Computed values

MACE-MPA-0+D3(BJ) (machine-learned potential) gives 1T-tin diselenide (No. 164) (+1% biaxial strain in the (0001) plane) a strain energy of 1.822 meV/atom and an average of the two in-plane principal stresses (tension taken as positive) of 1.110 GPa. PET-OMat-S (machine-learned potential) predicts that CrLaGe3 (No. 194) (+3% biaxial strain in the (10-10) plane) has a strain energy of 16.68 meV/atom and an average of the two in-plane principal stresses (tension taken as positive) of 4.418 GPa. PBEsol gives Cs4As3Cl3 (No. 8) (+2% biaxial strain in the (001) plane, other dimensions held) a strain energy of 1.211 meV/atom and an average of the two in-plane principal stresses (tension taken as positive) of 0.283 GPa. PBE predicts that ordered Ba0.5Sr0.5TiO3 (No. 123) (+6.75% shear strain between [110] and [001]) has a strain energy of 20.46 meV/atom and a τ_shear of 7.706 GPa. PET-MAD-S 1.6 (machine-learned potential) predicts that Sn4WTi (No. 43) (+4.5% biaxial strain in the (001) plane, other dimensions held) has a strain energy of 52.42 meV/atom and an average of the two in-plane principal stresses (tension taken as positive) of 8.209 GPa. PBEsol gives LuYO3 (No. 194) (-3.6% uniaxial strain along [0001], other dimensions held) a strain energy of 13.67 meV/atom and a σ (uniaxial, tension positive) of -8.220 GPa. PBE predicts that Cr3Si-type V3As (+1.5% biaxial strain in the (110) plane, other dimensions held) has a strain energy of 7.941 meV/atom and an average of the two in-plane principal stresses (tension taken as positive) of 6.272 GPa. r2SCAN gives ordered Hf0.25Ti0.75O2 (No. 65) (+3% biaxial strain in the (100) plane) (remark: doubtful) a strain energy of 33.23 meV/atom. PBEsol predicts that AlH3 (R-3c) (-1.5% biaxial strain in the (10-10) plane) has a strain energy of 1.635 meV/atom and an average of the two in-plane principal stresses (tension taken as positive) of -1.907 GPa. PW91 predicts that zinc-blende CdS (F-43m) (+1.5% shear strain between [001] and [110]) has a strain energy of 0.474 meV/atom and a τ_shear of 0.390 GPa. PET-OMat-S (machine-learned potential) gives AuRbSe (No. 63) (+0.8% biaxial strain in the (100) plane) (remark: doubtful: it relaxed to a cell whose proportions differ from the given one's by over 8%) a strain energy of 0.384 meV/atom and an average of the two in-plane principal stresses (tension taken as positive) of 0.204 GPa. PBE+D3(BJ) gives aluminum selenide (No. 164) (+0.8% uniaxial strain along [1-100]) a strain energy of 0.488 meV/atom and a σ (uniaxial, tension positive) of 0.960 GPa. MACE-MPA-0 (machine-learned potential) predicts that NbTaO5 (No. 6) (-2% uniaxial strain along [001]) (remark: doubtful) has a strain energy of 2.629 meV/atom and a σ (uniaxial, tension positive) of -2.628 GPa. PET-OMat-S (machine-learned potential) predicts that NbTa4HfC6 (No. 156) (+2.4% uniaxial strain along [11-20]) has a strain energy of 8.161 meV/atom and a σ (uniaxial, tension positive) of 9.531 GPa. PET-OMat-S+D3(BJ) (machine-learned potential) gives WSSe (P-3m1) (+2.4% biaxial strain in the (0001) plane) a strain energy of 16.24 meV/atom and an average of the two in-plane principal stresses (tension taken as positive) of 5.601 GPa. PBE predicts that WTaC2 (No. 123) (+3.6% biaxial strain in the (100) plane, other dimensions held) (remark: doubtful) has a strain energy of 61.91 meV/atom. PET-MAD-S 1.6 (machine-learned potential) gives magnesium oxide (No. 225) (+3% uniaxial strain along [111], other dimensions held) a strain energy of 9.575 meV/atom and a σ (uniaxial, tension positive) of 10.80 GPa. PET-OMAD-S (machine-learned potential) gives C54 titanium disilicide (-3% uniaxial strain along [001], other dimensions held) a strain energy of 16.45 meV/atom and a σ (uniaxial, tension positive) of -13.42 GPa. PET-OMAD-S (machine-learned potential) gives LaCN2Cl (No. 11) (+4.5% biaxial strain in the (001) plane, other dimensions held) a strain energy of 31.53 meV/atom and an average of the two in-plane principal stresses (tension taken as positive) of 6.181 GPa. MACE-MPA-0 (machine-learned potential) predicts that GeBiSbTe4 (No. 160) (+2% biaxial strain in the (0001) plane) has a strain energy of 3.108 meV/atom and an average of the two in-plane principal stresses (tension taken as positive) of 0.759 GPa. LDA predicts that cesium hexafluorotitanate (No. 164) (-1.2% uniaxial strain along [1-100]) has a strain energy of 0.331 meV/atom and a σ (uniaxial, tension positive) of -0.513 GPa. PET-MAD-S 1.6 (machine-learned potential) predicts that SnGe7Si4 (No. 156) (+1% biaxial strain in the (0001) plane) has a strain energy of 2.195 meV/atom and an average of the two in-plane principal stresses (tension taken as positive) of 1.525 GPa. PBEsol gives AlGaS3 (No. 9) (-1.5% biaxial strain in the (001) plane) a strain energy of 2.470 meV/atom and an average of the two in-plane principal stresses (tension taken as positive) of -1.172 GPa. PET-MAD-S 1.6 (machine-learned potential) gives lanthanum copper oxyselenide (No. 129) (+1% biaxial strain in the (001) plane) a strain energy of 1.427 meV/atom and an average of the two in-plane principal stresses (tension taken as positive) of 1.184 GPa. PBEsol gives GaAlAsSb (P3m1) (+1% uniaxial strain along [1-100]) a strain energy of 0.535 meV/atom and a σ (uniaxial, tension positive) of 0.795 GPa. PET-OMAD-S (machine-learned potential) predicts that AgYCs2Cl6 (No. 225) (+2% biaxial strain in the (001) plane) has a strain energy of 2.892 meV/atom and an average of the two in-plane principal stresses (tension taken as positive) of 0.727 GPa. PET-OMat-S+D3(BJ) (machine-learned potential) predicts that orthorhombic lanthanum dititanate (No. 36) (-3.6% uniaxial strain along [010], other dimensions held) has a strain energy of 11.74 meV/atom and a σ (uniaxial, tension positive) of -8.461 GPa. PET-OMat-S (machine-learned potential) predicts that VNbTa2O10 (No. 6) (+2% biaxial strain in the (100) plane) has a strain energy of 13.47 meV/atom and an average of the two in-plane principal stresses (tension taken as positive) of 7.617 GPa. MACE-MPA-0 (machine-learned potential) predicts that NbTiSr2O6 (No. 123) (-0.8% biaxial strain in the (110) plane) has a strain energy of 1.618 meV/atom and an average of the two in-plane principal stresses (tension taken as positive) of -2.527 GPa. MACE-MPA-0 (machine-learned potential) gives SnMn3 (No. 194) (-0.5% biaxial strain in the (0001) plane) a strain energy of 0.429 meV/atom and an average of the two in-plane principal stresses (tension taken as positive) of -1.067 GPa. MACE-MPA-0 (machine-learned potential) gives ordered Hg0.25Zn0.75S0.75Te0.25 (No. 8) (+1.5% uniaxial strain along [001], other dimensions held) a strain energy of 1.092 meV/atom and a σ (uniaxial, tension positive) of 0.957 GPa. PBEsol gives a sheet of ZrPtS2Se2 (+0.75% biaxial strain in its plane) a strain energy of 0.911 meV/atom and a mean normal membrane stress (tension positive) of 0.650 N/m.